r2SCAN+rVV10 gives Ti3PtP2 [Pnma] a mean atomic volume of 15.0 Å3/atom.
DFT-r2SCAN gives the (111) face of dicobalt silicide [I4/mcm] a γ_surf of 2.18 J m⁻².
r2SCAN+rVV10 predicts that Au2ZrOSe4 [P1] has a theoretical density of 7.38 g/cm^3, an E_hull (compound itself excluded from the hull) of 60 meV atom⁻¹ and a cohesive energy of 4.42 eV/atom.
r2SCAN+rVV10 predicts that Sn2VO3(BO3) [P-1] has an E_f of -2.20 eV/atom.
r2SCAN+DMFT at 600 K with a fixed double counting, paramagnetic predicts that FeRu4Si [P-6m2] (double counting: fixed, kelvin: 600) has a DMFT bandgap E_g in the PM phase of 0.0 eV and an effective mass enhancement from dynamical mean-field theory of 1.41.
DFT-r2SCAN predicts that CaMgIn2O5 [Pbam] has a mean atomic volume of 12.1 Å3/atom.
r2SCAN+U gives In3MoO6 [Ia-3] a theoretical density of 6.89 g/cm^3 and an E_hull (compound itself excluded from the hull) of -10 meV atom⁻¹.
DFT-r2SCAN gives the (100) face of Ca2TiReO6 [P21/c] a γ_surf of 1.33 J m⁻².
DFT-r2SCAN gives W2CuSn [P4/nmm] a theoretical density of 13.74 g/cm^3, an E_hull (compound itself excluded from the hull) of 277 meV atom⁻¹, a cohesive energy of 5.50 eV/atom and a density of states at the Fermi energy of 0.25 per eV per atom.
DFT-r2SCAN gives NaPdZn [Amm2] an E_f of -0.37 eV/atom.
the RPA on two polymorphs gives strontiofluorite (strontium difluoride) a random phase approximation correction to the energy above the starting structure of 0.0 meV atom⁻¹ and an energy above the starting polymorph (RPA) of 0.0 meV atom⁻¹.
r2SCAN+rVV10 gives Zr3O7 [P-1] an E_f of -3.36 eV/atom.
DFT-r2SCAN predicts that AgI [F-43m] has a bulk modulus B of 29 GPa. When it is measured, the bulk modulus is 24.3 GPa (cubic ZnS type, mean cation polyhedral modulus, equals crystal's by symmetry).
DFT-PBEsol gives FeCo3Rh4Si4 [Pm] (remark: the magnetic order is undecided) a largest site-resolved magnetic moment of 1.08 μB, a J_s of 0.00 T, a magnitude of the spin polarisation of the Fermi-level density of states of 0.00 % and an energy gain of the FM state over the most stable alternative spin configuration of -3 meV per magnetic atom.
r2SCAN+U predicts that NaFe2CrOF8 [Pnma] has a largest site-resolved magnetic moment of 3.92 μB, a J_s of 0.00 T and an energy gain of the FM state over the most stable alternative spin configuration of -125 meV per magnetic atom.
DFT-r2SCAN gives Nb5CuB3 [C2/m] a magnetic moment per atom of 0.00 μ_B/atom.
DFT-PBEsol predicts that Ti3VMn2C [Fd-3m] has a theoretical density of 6.05 g/cm^3, an E_hull (compound itself excluded from the hull) of 80 meV atom⁻¹ and a density of states at the Fermi energy of 0.95 per eV per atom.
DFT-r2SCAN predicts that Ag3Ge2 [P-6m2] has a theoretical density of 8.70 g/cm^3, an E_hull (compound itself excluded from the hull) of 212 meV atom⁻¹, a cohesive energy of 3.06 eV/atom and a density of states at the Fermi energy of 0.34 per eV per atom.
r2SCAN+rVV10 predicts that LaThC [R-3m] (no spin) has an E_f of -0.24 eV/atom.
r2SCANh predicts that MnZrO3 [R3c] has a mean atomic volume of 12.1 Å3/atom.
DFT-r2SCAN gives CoSiO4 [I-4] a theoretical density of 2.44 g/cm^3, an E_hull (compound itself excluded from the hull) of 282 meV atom⁻¹ and a cohesive energy of 5.25 eV/atom.
PBEsol+DMFT at 600 K with a fixed double counting predicts that CoAlSi [P21/m] has a magnetic-ion contribution to the states at the poorer edge of the DMFT gap (0 if there is no gap or a wide band sets it) of 0.00 %.
DFT-HSE06 gives NaFeCr4S8 [F-43m] a largest site-resolved magnetic moment of 3.84 μB, a J_s of 0.31 T and an energy gain of the FM state over the most stable alternative spin configuration of -51 meV per magnetic atom.
DFT-r2SCAN predicts that CaAgCuCl4 [C2/m] has a magnetic moment per atom of 0.00 μ_B/atom.